DFT results

According to DFT-HSE06, C7H11MnN5O7 (space group P-1) has a calculated electronic band gap of 3.83 eV. According to DFT-HSE06, Rb2Cu2NiF6 (space group C2/m) has a calculated electronic band gap of 3.35 eV. According to DFT-HSE06, Na2AuTeI6 (space group P1) has a calculated electronic band gap of 0.57 eV. According to DFT-HSE06, C6H18N2O6S2Zn (space group C2/c) has a calculated electronic band gap of 6.35 eV. According to DFT-r2SCAN, Mn3NbPt12 (space group P4/mmm) has a calculated electronic band gap of 0.00 eV. At the DFT-HSE06 level, CeN6Np2Sr3 (space group C2/m) shows a calculated electronic band gap of 1.19 eV. According to r2SCAN+rVV10, Cl4Cs2Ge (space group I4/mmm) has a calculated electronic band gap of 1.65 eV. According to DFT-HSE06, AlF8Mg2Na (space group Cmmm) has a calculated electronic band gap of 9.28 eV. At the DFT-HSE06 level, GeIr2SiSr (space group P4/nmm) shows a calculated electronic band gap of 0.00 eV. At the DFT-HSE06 level, Er3PuRb3S8 (space group R-3m) (remark: 4f levels left out) shows a calculated electronic band gap of 1.96 eV. At the r2SCAN+rVV10 level, BiF8H2Na (space group P-1) shows a calculated electronic band gap of 3.66 eV. At the DFT-HSE06 level, Mg2MnNpO8 (space group Cmmm) shows a calculated electronic band gap of 0.53 eV. According to DFT-HSE06, GaGe2Sb (space group I-42d) has a calculated electronic band gap of 0.41 eV. At the DFT-HSE06 level, Na3MoO3N (space group Pmn21) shows a calculated electronic band gap of 5.06 eV. According to DFT-r2SCAN, Al3Cu2NiScTi2 (space group Amm2) has a calculated electronic band gap of 0.00 eV. At the DFT-HSE06 level, NaCuCrCl6 (space group C2) shows a calculated electronic band gap of 2.70 eV. At the GW (G0W0 from r2SCAN) level, Ca2O4Sn (space group Pbam) shows a calculated electronic band gap of 5.17 eV. In experiments on it, the band gap is 5.05 eV. According to DFT-HSE06, BaBr6CeTl (space group P-31c) has a calculated electronic band gap of 4.63 eV. According to DFT-HSE06, FNa3Po (space group Pm-3m) has a calculated electronic band gap of 2.19 eV. At the DFT-HSE06 level, KMnSe3Y (space group Cmcm) shows a calculated electronic band gap of 2.87 eV. According to DFT-HSE06, FeO4Yb (space group I4_1/amd) has a calculated electronic band gap of 1.47 eV. According to DFT-HSE06, O4SbY (space group I4_1/a) has a calculated electronic band gap of 4.43 eV. At the DFT-HSE06 level, RbB3O5 (space group P212121) shows a calculated electronic band gap of 7.21 eV. At the DFT-HSE06 level, AsCo2HO6 (space group P1) shows a calculated electronic band gap of 2.56 eV.